Calculations on CH3CH(CH3)OH* dissociation to CH3CH(CH3)O* and H* on the Ir(111) surface with 1.9 preadsorbed EtCp ligands per nm² (1.61 nm² of surface per periodic cell) with rev-vdW-DF2 (remark: this method missed its lab check on clean surfaces' barriers) yield a reaction barrier measured from the adsorbed reactant of 0.53 eV.

With r2SCAN+rVV10//rev-vdW-DF2, we obtain for HCOOH* → HCOO* + H* on Ru(10-15) with 2.4 nm⁻² of preadsorbed N,N'-dimethylacetamidinate (1.69 nm² cell, Me-amd: N,N'-dimethylacetamidinate) (remark: the same calculation in rev-vdW-DF2 missed its lab check on clean surfaces' barriers) a reaction barrier measured from the adsorbed reactant of 0.22 eV and an Ea,rev (from separately adsorbed products) of 1.58 eV.